DFT results

Task: estimate the r2SCAN+D3(BJ) result for Ca2H2ClBr (space group P4mm, no. 99) (biaxial ε_∥ = -1%, (001) plane).
Answer: theoretical smallest direct gap 4.400 eV